We ran RPBE on a Si dangling bond (backed by three Si) near the interface of HfO2 on Si(001) (0.7 Å into the Si from interface 2, the lower (001) face of Si against HfO2, total charge 0, reaction: Si• + H2O → Si-OH + H) (remark: one path at one site in one model; the bonds that change differ from those named; the released atom ends up bonded, not free; only one step of a longer route, starting from an intermediate; not checked against measurements) and found that its apparent activation energy relative to the separated neutral dangling bond and gas-phase H₂O is 0.25 eV and its final-state energy, EFS, with the bare neutral dangling bond and H₂O in the gas phase as the energy zero is -1.37 eV.
We ran RPBE on an As dangling bond (backed by three Ga) near the interface of HfO2 on GaAs(110) (1.2 Å into the GaAs from interface 2, the lower (110) face of GaAs against HfO2, total charge 0, reaction: As• + H2O → As-OH + H) (remark: one path at one site in one model; the released atom ends up bonded, not free; an end point may not be fully relaxed; more than one step, with one saddle converged; not checked against measurements) and found that its apparent activation energy relative to the separated neutral dangling bond and gas-phase H₂O is 2.19 eV.